Calculations on the reaction O-H* + SiHCl3 → O-SiHCl2* + HCl on amorphous SiO2 with 4.1 OH per nm² (1.45 nm² cell) with r²SCAN+rVV10 (remark: this method missed its lab check on barriers; a lower path may exist; one patch of a glass that a learned potential made; the reference surface relaxed to a lower form; the slab has a lower form) yield an ETS relative to the separated reactants of 0.21 eV. With transition-state theory on optB88-vdW//r²SCAN+rVV10, we obtain for the reaction Ru(cymene)(chd) → Ru(cymene)* + chd* (Ru(cymene)(chd) = (1,3-cyclohexadiene)(p-cymene)ruthenium) at a full inhibitor layer of acetylacetone (enol) (bound by Hacac → C5H7O2* + ½ H2; 3.4 per nm²) on bare TiN(100) (1.78 nm² cell, gas at 10 Pa) (remark: not checked against measurements; a surface atom is drawn up, over an unknown barrier; from a constrained structure, not a true saddle; its electronic state is in doubt; the final products' energy is unknown; with estimated vibrations) a common logarithm of the net per-site reaction rate in s⁻¹ at 150 °C, competition from other reactions ignored of -74.6, a common logarithm of the net per-site reaction rate in s⁻¹ at 250 °C, competition from other reactions ignored of -60.8 and a common logarithm of the net per-site reaction rate in s⁻¹ at 350 °C, competition from other reactions ignored of -51.4. Calculations on the reaction Ru(chd)(CO)3 → Ru(CO)3* + chd* (Ru(chd)(CO)3 = tricarbonyl(1,3-cyclohexadiene)ruthenium) at a full inhibitor layer of acetylacetone (enol) (bound by Hacac → C5H7O2* + ½ H2; 2.7 per nm²) on bare copper(111) (1.48 nm² cell, gas at 10 Pa) with transition-state theory on rev-vdW-DF2//r²SCAN+rVV10 (remark: not checked against measurements; a by-product's leaving isn't counted; from a constrained structure, not a true saddle; the inhibitors move aside, over an unknown barrier; the product can fall back, so it assumes a further step that takes 1 s; with estimated vibrations) yield a common logarithm of the net per-site reaction rate in s⁻¹ at 150 °C, competition from other reactions ignored of -9.0, a common logarithm of the net per-site reaction rate in s⁻¹ at 250 °C, competition from other reactions ignored of -9.7 and a common logarithm of the net per-site reaction rate in s⁻¹ at 350 °C, competition from other reactions ignored of -10.2. Calculations on dimethylbis(methylcyclopentadienyl)hafnium adsorbed on a full inhibitor layer of (dimethylamino)trimethylsilane (bound by SiMe3(NMe2) → SiC5H14N* + ½ H2; 2.0 per nm²), less one molecule per cell, on bare tungsten(110) (1.48 nm² cell) with transition-state theory on rev-vdW-DF2//r²SCAN+rVV10 (remark: not checked against measurements; with estimated vibrations) yield an Arrhenius activation energy Ea,des for desorption of the intact molecule, T = 250 °C of 1.81 eV, a log10 of the molecular desorption rate constant in s⁻¹ at 150 °C of -1.4, a log10 of the molecular desorption rate constant in s⁻¹ at 250 °C of 2.7 and a log10 of the molecular desorption rate constant in s⁻¹ at 350 °C of 5.5. With r²SCAN+rVV10, we obtain for the reaction HfCp2Me2 → HfC6H8* + C5H5* + CH3* (in which further bonds part too; HfCp2Me2 = bis(cyclopentadienyl)dimethylhafnium) on bare molybdenum(110) (1.12 nm² cell) (remark: this method missed its lab check on barriers; a higher saddle may lie on the way; other bonds change too; the adsorbed molecule has a nearly broken bond; the saddle covers only part of the step) a surface reaction barrier starting from the adsorbed state of 0.14 eV. With transition-state theory on ωB97M-V//r²SCAN+rVV10, we obtain for the reaction HfCl4 → HfCl3* + Cl* at a full inhibitor layer of phenylphosphonic acid (bound by PhPO3H2 + OH* → PC6H5O3* + H* + H2O; 3.3 per nm²), less one molecule per cell, on amorphous HfO2 with 6.7 OH per nm² (1.19 nm² cell, gas at 10 Pa) (remark: not checked against measurements; one patch of a glass that a learned potential made; with estimated vibrations) a log10 of the surface reaction rate constant relative to the adsorbed state, k in s⁻¹, T = 250 °C of 1.8. Calculations on HfCl4 adsorbed on a full inhibitor layer of 3-hexyne (bound by hexyne → C6H10*; 0.6 per nm²) on amorphous-like RuO₂ layer on Ru(0001) with 3.8 surface OH per nm² (modelling Ru's native oxide) (1.57 nm² cell) with r²SCAN+rVV10 (remark: not checked against measurements; one patch of a glass that a learned potential made) yield an energy change on adsorption of the intact molecule (negative if bound) of -2.81 eV. Calculations on the reaction O-H* + SiH2Cl2 → O-SiH2Cl* + HCl on amorphous Al2O3 with 7.2 OH per nm² (1.11 nm² cell, gas at 10 Pa) with transition-state theory on optB88-vdW//r²SCAN+rVV10 (remark: r2SCAN+rVV10 missed its lab check on sticking probabilities; a lower path may exist; an adduct forms first, over the path's highest saddle; includes a surface proton's move; one patch of a glass that a learned potential made; other bonds change too; the saddle covers only part of the step; the slab has a lower form) yield a common logarithm of the net per-site reaction rate in s⁻¹ at 150 °C, competition from other reactions ignored of 3.9, a common logarithm of the net per-site reaction rate in s⁻¹ at 250 °C, competition from other reactions ignored of 3.2, a common logarithm of the net per-site reaction rate in s⁻¹ at 350 °C, competition from other reactions ignored of 2.6 and a common logarithm of the net per-site reaction rate in s⁻¹ at 450 °C, competition from other reactions ignored of 2.2. Calculations on bis(ethylcyclopentadienyl)ruthenium adsorbed on a full inhibitor layer of (dimethylamino)dimethyl(3,3,3-trifluoropropyl)silane (bound by SiMe2(C2H4CF3)(NMe2) → SiC7H15NF3* + ½ H2; 1.9 per nm²), less one molecule per cell, on bare ruthenium(0001) (1.57 nm² cell) with transition-state theory on rev-vdW-DF2//r²SCAN+rVV10 (remark: not checked against measurements; with estimated vibrations) yield an Arrhenius activation energy Ea,des for desorption of the intact molecule, T = 250 °C of 1.63 eV, a log10 of the molecular desorption rate constant in s⁻¹ at 150 °C of -0.9, a log10 of the molecular desorption rate constant in s⁻¹ at 250 °C of 2.8 and a log10 of the molecular desorption rate constant in s⁻¹ at 350 °C of 5.3. Calculations on MoO2Cl2 adsorbed on a full inhibitor layer of aniline (bound by aniline → C6H6N* + ½ H2; 3.0 per nm²), less one molecule per cell, on bare rhodium(111) (0.99 nm² cell, gas at 10 Pa) with transition-state theory on optB88-vdW//r²SCAN+rVV10 (remark: not checked against measurements; its electronic state is in doubt; r2SCAN+rVV10's magnetism here may be an artefact; with estimated vibrations) yield a log10 θeq of the intact molecule at 400 °C, neglecting reactions of 0.0. With rev-vdW-DF2//r²SCAN+rVV10, we obtain for the reaction O-H* + HfCp(NMe2)3 → O-Hf(C5H5)(NMe2)2* + HNMe2 (HfCp(NMe2)3 = (cyclopentadienyl)tris(dimethylamido)hafnium) on 4H-SiC(0001) surface with one OH group bonded to each topmost Si (0.98 nm² cell) (remark: not checked against measurements; on the hexagonally stacked one of this polytype's two terraces) a ΔEr for non-interacting reactants going to non-interacting products of -0.65 eV and an overall reaction energy, separated reactants to separated products (annealed surface) of -0.76 eV. With transition-state theory on r²SCAN+rVV10, we obtain for tetrakis(dimethylamido)hafnium adsorbed on a full inhibitor layer of butanethiol (bound by BuSH → C4H9S* + H*; 2.5 per nm²), less one molecule per cell, on pristine (100) surface of TiC (1.21 nm² cell, gas at 10 Pa) (remark: not checked against measurements; crowded by its periodic images; with estimated vibrations) a log10 θeq of the intact molecule at 250 °C, neglecting reactions of 0.0. With transition-state theory on r²SCAN+rVV10, we obtain for the reaction N-H* + HfCp(NMe2)3 → N-Hf(C5H5)(NMe2)2* + HNMe2 (HfCp(NMe2)3 = (cyclopentadienyl)tris(dimethylamido)hafnium) at a full inhibitor layer of octylphosphonic acid (bound by OctPO3H2 + NH2* → PC8H18O3* + NH3; 4.3 per nm²), less one molecule per cell, on amorphous Si₃N₄ surface with 4.3 NH₂ nm⁻² and 4.3 NH nm⁻² (1.16 nm² cell, gas at 10 Pa) (remark: not checked against measurements; from a constrained structure, not a true saddle; its edge-sharing tetrahedra may be unusually reactive; one patch of a glass that a learned potential made; the final products' energy is unknown; the reference layer relaxed to a lower form; the slab has a lower form; with estimated vibrations) a common logarithm of the net per-site reaction rate in s⁻¹ at 150 °C, competition from other reactions ignored of -71.9, a common logarithm of the net per-site reaction rate in s⁻¹ at 250 °C, competition from other reactions ignored of -59.0 and a common logarithm of the net per-site reaction rate in s⁻¹ at 350 °C, competition from other reactions ignored of -50.2. Calculations on the reaction Hf(OiPr)4 → HfC12H28O4(H)* (in which the surface's Si-H bond parts, with what it took from the surface in brackets; Hf(OiPr)4 = tetraisopropoxohafnium) on H-capped silicon (100)-(2×1) surface, one H on each atom of the dimers (2.36 nm² cell, gas at 10 Pa) with transition-state theory on optB88-vdW//r²SCAN+rVV10 (remark: r2SCAN+rVV10 missed its lab check on sticking probabilities; with estimated vibrations) yield a log10 of the surface reaction rate constant relative to the adsorbed state, k in s⁻¹, T = 250 °C of 2.9. With HSE06-D3(BJ)//r²SCAN+rVV10, we obtain for the reaction C4H9O3P* + H* → C4H10 + O3P* at a full inhibitor layer of butylphosphonic acid (bound by BuPO3H2 → PC4H10O3* + H*; 2.8 per nm²) on native oxide of Co metal (wurtzite CoO(0001) model, 5.7 bridging OH groups per nm²) (1.40 nm² cell) (remark: r2SCAN+rVV10 missed its lab check on layers' densities and losses; a product that is written as adsorbed lies loose; its electronic state is in doubt; other bonds change too) a reaction energy to the adsorbed products of 3.61 eV, a reaction energy to the separated products of 4.14 eV and a desorption energy of the gaseous by-product of 0.53 eV. Calculations on the reaction Ru(C6H6)(chd·H)* + H2 → Ru(chd·H)(H2)* + C6H6 (with the co-reactant's H-H bond parted) on amorphous WO3 with 4.1 OH per nm² (a model of tungsten's native oxide), carrying the product of O-H* + Ru(C6H6)(chd) → O-Ru(C6H6)(chd·H)* (1.46 nm² cell) with r²SCAN+rVV10 (remark: not checked against measurements; one patch of a glass that a learned potential made) yield a ΔEr for non-interacting reactants going to non-interacting products of 0.20 eV.